otherwise H-covered Ge(110), reaction Si(SiH3)4(g) → Si(SiH3)3* + SiH3* (dissociative adsorption) at two bonded surface atoms (bare Ge and bare Ge), 1.36 nm² cell | transition-state theory on HSE06-D3(BJ)//r2SCAN+rVV10 with a ωB97M-V cluster correction (remark: r2SCAN+rVV10 missed its lab check on barriers) | log10[k(300 °C)/s⁻¹], starting from the adsorbed state: 2.0 | log10[k(400 °C)/s⁻¹], starting from the adsorbed state: 3.6 | log10[k(500 °C)/s⁻¹], starting from the adsorbed state: 4.8
thermal ALD of MoSi2 on Si-terminated hexagonal MoSi2(10-11) from MoI4, then SiH4, then H2, doses: 10 Pa for 2 s then 100 Pa for 10 s then 100 Pa for 10 s, with 5 s purges | a mean-field microkinetic model on rev-vdW-DF2 (worse than guessing on published processes) (remark: this model missed its lab check; growth from the precursor alone may be false; whether it grows is reversed if a metal atom can join or leave the film with one halogen; saturation is unsure, as dense layers rebuild the surface; unlimited, CVD-like growth from an endless supply of gas, with solid MoI2 favoured; the amount may depend on the film's assumed reach) | net Mo atom uptake per ALD cycle at 200 °C: 19 atoms/nm² | net Si atom uptake per ALD cycle at 200 °C: 39 atoms/nm²
β-silicon nitride, Ag atom occupying a Si lattice site (Ag_Si), charge 0, spin 3/2, about Cs symmetry, nucleus: Si with 4 N at 1.71 to 1.74 Å, 4.13 Å from the atom with the most spin, mean of 2 alike | DD-PBE0 on HSE06 geometries | site spin magnetisation (Voronoi-cell integration): 0.006 electrons
clean bixbyite In₂O₃(111) surface, Cl atom (bonded to 2 In of the surface) of reacted SiCl4 (split into Cl3Si (on O) and Cl (on In)), areal coverage of 0.56 per square nanometer | HSE06 ΔSCF on r2SCAN+rVV10 geometries (remark: its lab check passed, but had no case like this; other products may be lower) | Cl 2p3/2 BE (vs. E_vac of the adsorbate-free surface, one-point calibration to experiment): 203.32 eV
amorphous oxide of In and Zn in the atomic ratio 1:2, In atom (bonded to 5 O; 2.88 Å from the defect) at interstitial H (charge -1; as a hydroxyl; nearest metals Zn at 2.5 Å, Zn at 2.5 Å, In at 2.7 Å, In at 2.9 Å and Zn at 3.0 Å) | HSE06 on r2SCAN geometries (remark: such values missed their lab check, which had only other elements; a learned potential made the glass; it may ionize in a larger cell; metals trap two of the electrons, and in HSE06 such forms are almost never as stable as charge +1; includes a lasting rearrangement of the glass) | ¹¹⁵In NMR quadrupolar coupling parameter C_Q: 118 MHz
amorphous 2:1:3 indium-gallium-zinc oxide, O atom (bonded to 1 In, 1 Ga and 2 Zn; 3.71 Å from the defect) at interstitial H (charge -1; as H on metal; nearest metals In at 1.9 Å, In at 2.5 Å, In at 2.5 Å, Zn at 2.5 Å and Ga at 2.7 Å) | LAK on r2SCAN geometries (remark: such values missed their lab check; a learned potential made the glass; usually not the lowest form at this charge) | C_Q(¹⁷O): 1.63 MHz
wurtzite gallium nitride (space group P6₃mc), Fe atom occupying a Ga lattice site next to a Li atom occupying a Ga lattice site (Fe_Ga–Li_Ga), most favourable atomic arrangement for each defect charge | DD-r2SCAN (remark: not checked against measurements) | lowest principal value of the force dipole tensor at defect charge q = -2, Fermi level at the top of the valence band (positive when it dilates the crystal): 2.3 eV | P_2 (principal elastic dipole components ordered P_1 ≤ P_2 ≤ P_3, positive = expansive), q = -2, E_F = E_VBM: 2.8 eV | most positive principal value of the elastic dipole tensor for charge state -2, Fermi level pinned at the VBM (positive for an expansive defect): 5.9 eV
the transition state of the gas-phase ligand exchange SiBr3CH3 + Al(CH3)3 → SiBr2(CH3)2 + Al(CH3)2Br, singlet path | ωB97X-D3(BJ) | imaginary frequency ν‡ (absolute value): 108 cm^-1 | q_Hirshfeld (first reactant fragment): 0.00 e
Ga_1 on Al(111) | r2SCAN+rVV10 | shortest interatomic distance to Al at the top of the lowest hopping barrier: 2.59 angstrom | Δz from the clean surface's topmost atom, at the saddle point of the hop with the lowest activation energy: 1.96 angstrom | absolute value of the Hirshfeld-projected spin moment on the adatom, easiest-hop TS: 0.00 μ_B
N diffusion along the Σ3 (110) twist grain boundary in bcc Mo | r2SCAN (remark: this method missed its lab check) | segregation energy referenced to the solute's lowest-energy site in bulk Mo (negative values favor segregation): -1.37 eV
the second intermediate in the aqueous cleavage of the Ge-Ge bond of Ge(OH)3-GeH3 (a cluster model of germanium) by HF with H3O⁺, 3 further explicit waters, etchant at 1 mol/L, its parts already together, associative path; at this point: with the bond broken and a new group on the center | ωB97M-V/SMD//B3LYP-D4 | IAO partial charge of the central Ge: 1.86 e | IAO atomic charge on the departing Ge atom: -0.34 e | WBI(Ge–F, new bond): 0.65
CH₂CHCH₂(a) → CH₂CCH₂(a) + H(a) on Si-terminated NiSi₂(111) predosed to a coverage of 15.6 Ni atoms/nm², simulation cell of 1.15 nm² in the surface plane | r2SCAN+rVV10//rev-vdW-DF2 (remark: the same calculation in rev-vdW-DF2 missed its lab check on clean surfaces' barriers) | activation energy from the adsorbed reactant: 0.99 eV | transition-state energy relative to the separately adsorbed products: 0.13 eV | E_TS(covered) − E_TS(clean), both relative to the gas phase: -0.14 eV
amorphous 3:2:1 indium-gallium-zinc oxide, O atom (bonded to 2 In, 1 Ga and 1 Zn; 3.84 Å from the defect) at an O vacancy (charge +2; the missing O was bonded to 2 In, 1 Ga and 1 Zn; nearest metals In at 2.3 Å, In at 2.3 Å, Ga at 2.3 Å, Zn at 2.4 Å and Ga at 3.6 Å) | r2SCAN (remark: such values missed their lab check; a learned potential made the glass; includes a lasting rearrangement of the glass) | C_Q(¹⁷O): -3.30 MHz | asymmetry parameter η of the electric field gradient tensor: 0.61
4H-silicon carbide (space group P6₃mc), S atom occupying a C lattice site next to a Si vacancy defect (S_C–v_Si), 4H polytype, charge -1, spin 1/2, on the hexagonal site of C and the quasi-cubic site of Si, about C1 symmetry, nucleus: C with 3 Si at 1.84 to 1.85 Å, with the most spin | DD-PBE0 on HSE06 geometries | A_iso(¹³C): 96.8 MHz | axial component b of the carbon-13 hyperfine tensor (A∥ = a + 2b): 59.8 MHz | site spin magnetisation (Voronoi-cell integration): 0.681 electrons
(101)-oriented α-cristobalite SiO₂ with a single-silanol surface concentration of 4.9 × 10¹⁴ cm⁻², N atom (in a molecule with no bond to the surface; bonded to 2 H and C; accepting an H bond from O, donating an H bond to O) of intact adsorbed tBuNH2, areal coverage of 0.61 per square nanometer | HSE06 ΔSCF on r2SCAN+rVV10 geometries (remark: not checked against measurements) | core-level N 1s binding-energy shift (relative to N bonded to 2 H and C in gaseous tBuNH2): 0.48 eV
IGZO (space group P2/m), N atom occupying an O lattice site next to a N atom occupying an O lattice site (N_O–N_O), Ga and Zn ordered in rows, charge +2, spin 1, on the O site with 2 Ga and 2 Zn at a mean 1.99 Å and the O site with 3 In and 1 Zn at a mean 2.12 Å, about C1 symmetry, nucleus: O with 2 Ga at 1.85 to 2.13 Å and 2 Zn at 2.03 to 2.04 Å, 4.04 Å from the atom with the most spin | DD-PBE0 on HSE06 geometries (remark: the ground state is unsure) | isotropic ¹⁷O hyperfine constant A_iso: -3.52 MHz | anisotropic ¹⁷O hyperfine coupling constant b (A∥ = a + 2b): -0.91 MHz | oxygen-17 quadrupole coupling constant (QCC): -2.78 MHz | site spin magnetisation (Voronoi-cell integration): 0.013 electrons